crystal  symmetry  method  enthalpy of mixing ΔH_mix from the R3m end members GeSi2N4 and GeSn2N4 [meV atom⁻¹]
GeSnSiN4  Cm, monoclinic  DFT (PBE)  60.13